According to DFT (PBE), In2GaAlN4 [P3m1] (-0.5% biaxial strain in the (0001) plane) has a hole effective mass (harmonic mean over directions) of 0.298 m₀. According to DFT-LDA, ordered PdGe₀.₅Si₀.₅ [Pmn2₁, #31] has an average DOS within approximately ±0.2 eV of the Fermi level of 0.287 states/eV per atom.